## KBi(CO3)2 (P21)
rev-vdW-DF2 results
atomic volume: 13 Å^3/atom

## Hf$_2$ReCu (Fm$\bar{3}$m, #225)
DFT-r2SCAN results
shear modulus G: 69 GPa
Young's modulus (Y): 183 GPa

## C15 TiFe$_2$ (Fd$\bar{3}$m, #227)
DFT-r2SCAN results
formation energy: -0.2 eV/atom
expt.: TiFe2 (hexagonal, P63/mmc): formation enthalpy = -87.4 kJ/mol, or -0.302 eV/atom (298 K)

## Cd$_2$InAsS$_2$ (Cmc2$_1$, #36)
DFT-HSE06 results
theoretical E$_g$ (direct): 1.01 eV
theoretical band gap including spin-orbit coupling: 0.98 eV

## TaTe$_5$ (Cmcm, #63)
vdW-DF-cx results
formation energy: -0.2 eV/atom

## monoclinic gallium telluride (C2/m, #12)
DFT-r2SCAN results
e-ph coupling parameter for 0.05 excess electrons per atom using the r²SCAN functional: 1.00
Allen-Dynes logarithmic average frequency ω$_{ln}$ for n-type doping of 0.05 carriers per atom, calculated with r2SCAN: 7.0 meV
anisotropic T$_c$ at a doping of 0.05 electrons per atom (r2SCAN): 5.9 K
SC transition temperature (r2SCAN, electron-doped, 0.05 e⁻/atom): 5.7 K

## PbCdSiSe$_4$ (Fdd2, #43), temperature: 300
r2SCAN+rVV10 results
lattice thermal conductivity along the most conductive direction at 300 K (BTE, r2SCAN): 0.52 W m-1 K-1
direction-averaged phonon thermal conductivity of the isotopically pure crystal at 300 K from the Boltzmann transport equation with r2SCAN: 0.44 W m-1 K-1
four-phonon scattering fraction for heat-carrying modes at 300 K from the Boltzmann transport equation with r2SCAN: 14.3 %
phonon mean free path at 50% cumulative lattice thermal conductivity at 300 K (BTE, r2SCAN): 41.4 nm
lattice thermal conductivity along the a axis at 300 K from the Boltzmann transport equation with r2SCAN: 0.41 W m-1 K-1
phonon thermal conductivity along b at 300 K from r²SCAN Boltzmann transport calculations: 0.40 W m-1 K-1

## Ni$_2$O$_3$ (nickel(III) oxide) (R$\bar{3}$c, #167)
DFT-r2SCAN results
maximum local magnetic moment: 0.94 μB
μ$_{0M}$: 0.52 T
Fermi-level spin polarization magnitude: 100 %
lowest energy among non-FM spin configurations, referenced to FM: 8 meV per magnetic atom

## Nb$_2$O$_5$ (niobium pentoxide) (C2/m, #12)
Boltzmann equation in the hybrid HSE06 results
relative weight of the Wigner coherence term in κ$_{lat}$ at 300 K (BTE with the HSE06 hybrid functional): 16.00 %
κ$_L$ anisotropy (max/min) at 300 K from the HSE06 phonon BTE: 2.41
HSE06 Boltzmann-transport lattice thermal conductivity κ$_l$ along the poorest-conducting direction at 300 K: 1.76 W m-1 K-1
average fractional linewidth Γ/ω at T = 300 K from the HSE06 phonon BTE: 6.90 %
HSE06 lattice thermal conductivity κ$_{lat}$ at 300 K, averaged over x, y and z: 3.4 W m-1 K-1
expt.: Nb2O5 (amorphous): thermal conductivity = 1.1 W/(m K) (film, 298 K, after heating to 500 C, picosecond thermoreflectance)

## Mg$_3$TeSe$_2$ (P6$_3$/mmc, #194)
r2SCAN+rVV10 results
shear modulus G: 39 GPa
Young's modulus (Y): 96 GPa

## Sc$_3$Os$_4$In (Im$\bar{3}$m, #229)
r2SCAN, with independent particles results
extinction coefficient κ of the film at a wavelength of 365 nm: 2.66
film refractive index at 365 nm: 3.50

## Ba2MoO5 (I4cm)
DFT-r2SCAN results
hydrostatic piezoelectric charge coefficient: 36.3 pC/N
lowest eigenvalue of the piezoelectric strain tensor d$_{3jk}$ (field along polar axis 3): 7.8 pC/N
highest piezoelectric charge constant in shear: 52.4 pC/N
maximum thickness-shear electromechanical coupling coefficient k²: 20.8 %

## Pd$_{12}$P$_2$H$_5$ (P4mm, #99)
DFT-r2SCAN results
atomic volume: 12 Å^3/atom

## Lu$_2$UO$_6$ (C2/c, #15)
DFT-r2SCAN results
formation energy: -3.7 eV/atom

## Ta$_3$V$_2$Ir$_5$Ge$_5$ (I$\bar{4}$m2, #119)
DFT-r2SCAN results
bulk elastic modulus: 210 GPa

## wurtzite InP (P63mc), (10-13) surface
r2SCAN+rVV10 results
surface energy: 0.9 J m-2
expt.: InP (F-43m): surface energy = 0.86 J/m² ((110) face, fracture surface energy)